Calculated properties

Sn2Ge3SeTe4 (Cm), (010) surface, 6.3 Å film by HSE (remark: doubtful: the k-mesh, or the interpolation on it, may be too coarse) → electron affinity 4.1 eV
AgCu2Al3O6 (C2/m), (100) surface, 6.5 Å film by GGA-PBEsol → electron affinity 5.3 eV
Zn₂SiO₄(010) surface (Pbam), 14.1 Å thick film by GGA-PBEsol → electron affinity 3.7 eV
MoSTe, isolated sheet by GGA-PBEsol (remark: doubtful) → electron affinity 4.9 eV
ordered Cs₀.₅K₀.₅Br(112̄0) surface (R3̄m), 9.9 Å thick film by GGA-PBEsol → electron affinity 1.7 eV
CdAl2SnSb4 (Cm), (010) surface, 9.0 Å film by GGA-PBEsol → electron affinity 4.4 eV
InS, isolated sheet by GGA-PBE → electron affinity 4.7 eV
SnGeSeTe(010) surface (Cm), 4.2 Å thick film by GGA-PBE → electron affinity 3.8 eV
CaZrBi₂(112̄0) surface (R3̄m), 8.6 Å thick film by GGA-PBE → electron affinity 3.8 eV
BiSbTe₃ (P2₁/m), isolated sheet, 1-layer by HSEsol → electron affinity 4.3 eV
monoclinic InGaO₃(001) surface, 17.7 Å thick film by GGA-PBEsol → electron affinity 5.9 eV
rhombohedral BiAlO₃(112̄0) surface, 8.1 Å thick film by HSE06@PBE → electron affinity 2.2 eV